Calculated properties

crystal, space group, method, remark, net magnetic moment [μB/atom]
ZrB, Cmcm, r²SCAN, the magnetic order is undecided, 0.12